First-principles data

At the r2SCAN+U level, weberite-type Ba2U2O7 (remark: without LO-TO splitting) shows a highest optical phonon frequency at Γ of 737 cm^-1.
At the DFT (r2SCAN) level, Cs2WO4 (Pnma) (remark: without LO-TO splitting) shows a highest optical phonon frequency at Γ of 938 cm^-1.